First-principles data

Task: estimate the harmonic transition-state theory on rev-vdW-DF2 result for the reaction Rh(CH2CHCHCH2)(Cp)* → Rh(Cp)* + CH2CHCHCH2* on Rh(211) precovered with 1.7 (Cp) per nm² (1.78 nm² surface supercell) (remark: this method missed its lab check on clean surfaces' barriers; the layer rearranges into a higher form than its reference, and a lower one may exist; the search may have missed a lower arrangement of the layer; may be too fast, as any rise to the separated fragments isn't counted).
Answer: log10 of the forward rate constant in s⁻¹ (200 °C) 9.7, log10 of the forward rate constant in s⁻¹ (300 °C) 10.3, log10 of the forward rate constant in s⁻¹ (400 °C) 10.7 and log10 of the reaction probability per collision from the gas (300 °C, if the layer doesn't block it) 0.0